Calculated properties

In-Ga-Zn oxide (amorphous, 3:2:1 metal atomic ratio), In atom (bonded to 5 O at 2.11 to 2.21 Å), defect-free, quenched sample 4 / LAK on r2SCAN geometries (remark: such values missed their lab check, which had only other elements; a learned potential made the glass; the sign means little, as η is near 1) / quadrupole coupling C_Q of ¹¹⁵In 122 MHz
amorphous indium zinc oxide with an atomic In:Zn ratio of 2:1, In atom (bonded to 5 O at 2.05 to 2.31 Å), defect-free, quenched sample 8 / r2SCAN with semicore states (remark: such values missed their lab check, which had only other elements; a learned potential made the glass) / quadrupole coupling C_Q of ¹¹⁵In 252 MHz
amorphous indium gallium oxide with an atomic In:Ga ratio of 2:1, In atom (bonded to 7 O; to 6 O without the defect; 2.94 Å from the defect) at interstitial H (charge -1; as a hydroxyl; nearest metals In at 2.6 Å, In at 2.6 Å, Ga at 2.8 Å, Ga at 2.9 Å and In at 2.9 Å) / r²SCAN (remark: such values missed their lab check, which had only other elements; a learned potential made the glass; it may ionize in a larger cell; metals trap two of the electrons, and in HSE06 such forms are almost never as stable as charge +1; includes a lasting rearrangement of the glass) / quadrupole coupling C_Q of ¹¹⁵In -152 MHz / field-gradient asymmetry η 0.14
amorphous indium zinc oxide with an atomic In:Zn ratio of 5:1, In atom (bonded to 5 O at 2.08 to 2.24 Å), defect-free, quenched sample 6 / r2SCAN with semicore states (remark: such values missed their lab check, which had only other elements; a learned potential made the glass) / quadrupole coupling C_Q of ¹¹⁵In 278 MHz